{"formula": "polar orthorhombic (Pca21) ZrO2 with Ce on 9.38% of the cation sites", "case": "stress-free, one quasi-random Zr29Ce3O64 cell", "xc": "DFT (PBEsol)", "one third of the trace of the static dielectric tensor at fixed strain": 28.8, "ε11^S (static, a = long axis)": 24.2, "strain-clamped static dielectric constant εbb": 30.6, "clamped static relative permittivity along the polar axis c": 31.6}
{"formula": "ZrO2 in the tetragonal P42/nmc structure with Al replacing 6.25% of the cations, charge-balanced by vacancies on 1.56% of the O sites", "case": "in-plane cell vectors of the polar phase's (111) plane scaled by -1% biaxial strain, own orientation of lowest energy, one special quasi-random Zr30Al2O63 cell", "xc": "DFT (PBEsol)", "remark": "the same calculation in r2SCAN+rVV10 missed its lab check; functionals disagree widely", "one third of the trace of the static dielectric tensor at fixed strain": 53.6, "static εzz at fixed strain, z along the film normal and the fourfold axis at about 55° to z": 70.2, "minimum principal static dielectric constant (clamped, constant strain)": 20.5, "intermediate principal low-frequency dielectric constant at constant strain, ionic plus electronic": 47.4, "maximum principal value of the clamped static dielectric tensor (constant strain)": 92.9}
{"formula": "polar orthorhombic (Pca21) Hf0.5Zr0.5O2 with Al on 6.25% of the cation sites and compensating vacancies on 1.56% of the O sites", "case": "(001) film at -1% biaxial strain, one quasi-random Hf15Zr15Al2O63 cell", "xc": "r2SCAN meta-GGA", "remark": "not checked against measurements", "one third of the trace of the static dielectric tensor at fixed strain": 25.2, "clamped out-of-plane dielectric constant of the film (static)": 30.5, "one third of the trace of the optical dielectric tensor": 4.77, "ε11^S (static, a = long axis)": 20.3, "strain-clamped static dielectric constant εbb": 25.0, "clamped static relative permittivity along the polar axis c": 30.5}
{"formula": "polar orthorhombic (space group No. 29) HfO2 with La on 6.25% of cation sites, compensating V_O on 1.56% and uncompensated V_O on 1.56% of O sites", "case": "no applied stress, one SQS realization with cell contents Hf30La2O62", "xc": "HSE06 hybrid DFT", "remark": "not checked against measurements", "one third of the trace of the static dielectric tensor at fixed strain": 22.1, "one third of the trace of the optical dielectric tensor": 4.61, "ε11^S (static, a = long axis)": 19.4, "strain-clamped static dielectric constant εbb": 23.3, "clamped static relative permittivity along the polar axis c": 23.7}